DFT results

Crystal; Symmetry; Case; Functional; Remark; Result
L21 LaAg2In; -; (110) plane strained biaxially by +1.5%; PET-MAD-S 1.6 (machine-learned potential); -; "energy relative to the unstrained cell 1.714 meV/atom; mean in-plane stress, positive in tension 0.785 GPa"
Ag2CO3; P21/m; +1.2% shear strain between [100] and [010]; PBE+D3; -; "energy relative to the unstrained cell 0.047 meV/atom; shear stress 0.092 GPa"
ordered Hf0.25Ti0.75O2; Cm, no. 8; (100) plane strained biaxially by -1%; MACE-MPA-0+D3(BJ) (machine-learned potential); -; "energy relative to the unstrained cell 1.919 meV/atom; mean in-plane stress, positive in tension -2.433 GPa"
HfGe4SiN8; R3m, no. 160; (10-10) plane strained biaxially by -0.8%; GGA-PBEsol; -; "energy relative to the unstrained cell 1.884 meV/atom; mean in-plane stress, positive in tension -3.621 GPa"
ordered Cd0.5Zn0.5Cl2; -; two-dimensional crystal, +1% equibiaxial in-plane strain; GGA-PBE; -; "energy relative to the unstrained cell 0.619 meV/atom; mean in-plane stress, positive in tension 0.456 N/m"
CuCrO2; C2/m; +1% biaxial strain in the (001) plane, other dimensions held; PET-OMat-S (machine-learned potential); doubtful; "energy relative to the unstrained cell 1.936 meV/atom; mean in-plane stress, positive in tension 2.683 GPa"
NbOCl3; P-42_1m, no. 113; uniaxial [100] strain of +3.6%, laterally clamped; r2SCAN+D3(BJ); -; "energy relative to the unstrained cell 0.900 meV/atom; uniaxial stress, positive in tension 0.533 GPa"
ordered Na1.5Li0.5ZnS2; Imm2, no. 44; uniaxial [100] strain of +2.4%, laterally clamped; GGA-PBE; -; "energy relative to the unstrained cell 2.802 meV/atom; uniaxial stress, positive in tension 1.817 GPa"
cubic SrTiO3; -; uniaxially strained by -0.5% along [001]; PET-OMat-S (machine-learned potential); -; "energy relative to the unstrained cell 0.266 meV/atom; uniaxial stress, positive in tension -1.379 GPa"
M'-YTaO4; -; (010) plane strained biaxially by +2.4%, remaining dimensions unchanged; PET-OMAD-S (machine-learned potential); -; "energy relative to the unstrained cell 17.63 meV/atom; mean in-plane stress, positive in tension 9.195 GPa"
delafossite CuAlO2; R-3m, no. 166; (0001) plane strained biaxially by +2.4%, remaining dimensions unchanged; LDA; -; "energy relative to the unstrained cell 12.90 meV/atom; mean in-plane stress, positive in tension 8.490 GPa"
A15 Mo3Ga; Pm-3n, no. 223; (001) plane strained biaxially by -1%; PET-MAD-S 1.6 (machine-learned potential); -; "energy relative to the unstrained cell 3.906 meV/atom; mean in-plane stress, positive in tension -4.221 GPa"
In2GaAsSb2; P3m1, no. 156; uniaxially strained by +2% along [1-100]; GGA-PBEsol; -; "energy relative to the unstrained cell 2.142 meV/atom; uniaxial stress, positive in tension 1.228 GPa"
ordered Cd0.8Zn0.2Se0.8Te0.2; R3m, no. 160; uniaxial [0001] strain of +2%, laterally clamped; MACE-MPA-0+D3(BJ) (machine-learned potential); -; "energy relative to the unstrained cell 2.688 meV/atom; uniaxial stress, positive in tension 1.483 GPa"
HfMoSi (hafnium molybdenum silicide); Pnma, no. 62; (001) plane strained biaxially by +1.5%; GGA-PBEsol; -; "energy relative to the unstrained cell 8.303 meV/atom; mean in-plane stress, positive in tension 5.555 GPa"
quartz-type BPO4; P3_121, no. 152; (0001) plane strained biaxially by +3%, remaining dimensions unchanged; GGA-PBEsol; -; "energy relative to the unstrained cell 8.327 meV/atom; mean in-plane stress, positive in tension 4.963 GPa"
InGa2P2As; Imm2, no. 44; uniaxially strained by -2.4% along [100]; GFN1-xTB (tight binding); -; "energy relative to the unstrained cell 3.983 meV/atom; uniaxial stress, positive in tension -2.279 GPa"
beta-Ge3N4; P6_3/m, no. 176; (0001) plane strained biaxially by +1%; PET-OMAD-S (machine-learned potential); -; "energy relative to the unstrained cell 3.065 meV/atom; mean in-plane stress, positive in tension 3.915 GPa"
CdZn3S2Te2; Cmm2; +0.5% uniaxial strain along [001]; Stillinger-Weber (force field); -; "energy relative to the unstrained cell 0.115 meV/atom; uniaxial stress, positive in tension 0.292 GPa"
Te; Pm-3m, no. 221; uniaxial [110] strain of -3%, laterally clamped; rSCAN; doubtful; energy relative to the unstrained cell 7.168 meV/atom
beta-pyrochlore CsW2O6; -; (001) plane strained biaxially by +2%; MACE-MPA-0 (machine-learned potential); -; "energy relative to the unstrained cell 7.639 meV/atom; mean in-plane stress, positive in tension 3.694 GPa"
ordered SnS0.25Se0.25Te0.5; P2/m, no. 10; (001) plane strained biaxially by +3%, remaining dimensions unchanged; rev-vdW-DF2; -; "energy relative to the unstrained cell 15.08 meV/atom; mean in-plane stress, positive in tension 2.528 GPa"
wurtzite InN; -; (10-10) plane strained biaxially by -2%; GGA-PBE; -; "energy relative to the unstrained cell 8.598 meV/atom; mean in-plane stress, positive in tension -4.225 GPa"
LiMoP2O8; P2_1/c, no. 14; uniaxially strained by -3% along [100]; CHGNet 0.3.0 (machine-learned potential); -; "energy relative to the unstrained cell 2.325 meV/atom; uniaxial stress, positive in tension -1.529 GPa"